adsorbed O atom on HfN(100) with mixed Hf–N termination by rev-vdW-DF2 -> d_min(O–Hf), adsorbate O to surface Hf 1.80 angstrom
H2O2 adsorbed on amorphous HfO2 with 6.7 F per nm², molecularly adsorbed at 0.84 per nm² by r²SCAN+rVV10 (remark: one small patch, and a learned potential made the glass; the surface is metastable, as it has a lower form; a bond of the surface opens) -> d_min(O_ads-Hf_surf) 2.45 angstrom, smallest H-acceptor separation among adsorbate-donated O-H···F hydrogen bonds 1.64 angstrom, largest-magnitude change in O-H bond length on adsorption (signed) 0.032 angstrom, largest O-O bond length change upon adsorption -0.001 angstrom